Computed values

With PBEsol, we obtain for Nowotny–Juza lithium zinc arsenide a mean κ_lat (T = 300 K) of 6.778 W/(m K) and an average lattice thermal conductivity of the isotopically pure crystal at 300 K of 6.948 W/(m K).
Calculations on Zr₂Pt₂PbSi in R3m, no. 160 with r2SCAN yield a harmonic average of the effective mass of holes over crystal directions of 0.423 mₑ.